[LDA on r2SCAN+rVV10 geometries] freestanding (0001)-oriented film of wurtzite AlN (P63mc, 7 cation layers thick), 2 × 2, OH⁻ and H⁺ adsorbed on the positive and negative faces respectively, 3 of each per cell, 1 La for Al per 33 Å² cell in the outermost cation layer on the positive side (remark: the same calculation in r2SCAN+rVV10 missed its lab check; includes a lasting rearrangement of the host): seg. energy w.r.t. mid-film (negative means favorable) = -4.755 eV per La
[one-shot HSE06 on r2SCAN+rVV10 orbitals and geometries] a free-standing (001) film of 6 cation layers cut from antipolar orthorhombic (Pbca) HfO2, indexed on a 10.0 × 5.2 × 5.0 Å cell, bare, doped with 1 La for Hf and 1 interstitial H per 52 Å² cell, dopants in the second cation layer (remark: the same calculation in r2SCAN+rVV10 missed its lab check; includes a move of the H to the surface; includes a rearrangement of a face with the dopants in the middle): seg. energy w.r.t. mid-film (negative means favorable) = -1.047 eV per La
[LDA on r2SCAN+rVV10 geometries] a free-standing (001) film of 6 cation layers cut from monoclinic (P21/c) Hf0.5Zr0.5O2, Hf and Zr in alternate planes, 2×1 cell, bare, doped with 1 La for Hf and 1 interstitial H per 53 Å² cell, dopants in the outermost cation layer at the face with the lower vacuum level before doping (remark: the same calculation in r2SCAN+rVV10 missed its lab check): seg. energy w.r.t. mid-film (negative means favorable) = -2.639 eV per La
[one-shot HSE06 on r2SCAN+rVV10 orbitals and geometries] free-standing (111) slab of polar orthorhombic (Pca21) ZrO₂ with 6 cation layers, polar axis [001], 1×2 slab with 2 OH⁻ added to the positively poled face and 2 H⁺ to the negatively poled face, 2 Zr replaced by La and 1 O removed per 92 Å² cell, La in the outermost cation layer of the positively poled face (remark: the same calculation in r2SCAN+rVV10 missed its lab check): seg. energy w.r.t. mid-film (negative means favorable) = -2.143 eV per La